BaSrGeSe₄ (P2₁/m) by PBEsol => calculated max. energy gap near EF 1.393 eV, calculated gap between the highest occupied and lowest unoccupied levels 1.393 eV
Bi₂Si₃O₉ (P6₃/m) by PBE0 => calculated max. energy gap near EF 5.819 eV, calculated gap between the highest occupied and lowest unoccupied levels 5.819 eV